the reaction SiH3Cl* → SiH3* + Cl* on Si-terminated tetragonal WSi2(112) precovered with 12.9 O per nm² (1.24 nm² cell) was studied in optB88-vdW//rev-vdW-DF2 (remark: the same calculation in rev-vdW-DF2 missed its lab check on clean surfaces' barriers; the surface itself rearranges; may include a further rebuilding of the surface), where its reverse barrier height, Eb,rev, from products at infinite separation on the surface equals 2.10 eV and its ETS − E(gas-phase reactant) equals 1.00 eV.